DFT results

ScZrAl (I4mm), $\mathrm{Hf_{Zr}}$ defect, substitution level 1/9 | DFT-PBEsol | average DOS within approximately ±0.4 eV of the Fermi level: 0.841 states/eV per atom
Pt$_{2}$Al$_{3}$ (P-3m1), $\mathrm{Zr_{Pt}}$ defect, substitution level 1/18 | r²SCAN+SOC | average DOS within approximately ±0.4 eV of the Fermi level: 0.239 states/eV per atom
Fe$_{12}$ZnInGe$_{2}$ (I4/mmm) | DFT-r2SCAN | average DOS within approximately ±0.4 eV of the Fermi level: 0.532 states/eV per atom | spin polarization ratio near the Fermi energy: -31.44 % | largest local spin magnetic moment μ$_{spin}$: 2.689 μ_B | ΔE$_{mix}$ vs. P4/mmm Fe$_{6}$ZnGe and P4/mmm Fe$_{6}$InGe: 9.910 meV atom⁻¹
Sr$_{2}$NiCu$_{3}$Si$_{2}$ (P3m1) | DFT-r2SCAN | average DOS within approximately ±0.4 eV of the Fermi level: 0.386 states/eV per atom
Ga$_{6}$Al$_{2}$N$_{5}$P$_{3}$ (Cm), $\mathrm{Cu_{i}}$ (q = 0) defect, supercell of 32 atoms | DFT-HSE06 | average DOS within approximately ±0.4 eV of the Fermi level: 0.075 states/eV per atom
Co$_{2}$PdAl$_{3}$ (P4/mmm), $\mathrm{V_{Pd}}$ (q = 0) defect, supercell of 24 atoms | MVS | average DOS within approximately ±0.4 eV of the Fermi level: 0.442 states/eV per atom
HfTa$_{2}$NbC$_{4}$ (Pmm2), $\mathrm{V_{Nb}}$ (q = 0) defect, supercell of 32 atoms | DFT-PBEsol (remark: doubtful) | average DOS within approximately ±0.4 eV of the Fermi level: 0.271 states/eV per atom
Sc$_{12}$ZnIn$_{3}$ (P4/mmm), $\mathrm{Pb_{In}}$ defect (site 2 of 2), substitution level 1/6 | SCAN+rVV10 | average DOS within approximately ±0.4 eV of the Fermi level: 1.405 states/eV per atom
TiWNi2Si2 (P21/m) | DFT-PBEsol | average DOS within approximately ±0.4 eV of the Fermi level: 0.621 states/eV per atom | Voigt–Reuss–Hill shear modulus: 104.6 GPa | E$_{Hill}$: 271.4 GPa | polycrystalline Poisson's ratio ν (Hill average): 0.298 | longitudinal sound velocity v$_{l}$ (polycrystalline): 6.388 km/s | transverse elastic wave velocity in the polycrystal: 3.428 km/s
MoWPt$_{4}$Ni$_{3}$ (Cm) | HISS+SOC | average DOS within approximately ±0.4 eV of the Fermi level: 0.348 states/eV per atom
BaMgPt2Zn (I-4m2), neutral Zn vacancy, 25-atom cell | HSEsol | average DOS within approximately ±0.4 eV of the Fermi level: 0.281 states/eV per atom
SrMgPt$_{2}$Zn (I-4m2), $\mathrm{Zn_{Mg}}$ (q = 0) defect, supercell of 25 atoms | DFT-PBEsol | average DOS within approximately ±0.4 eV of the Fermi level: 0.354 states/eV per atom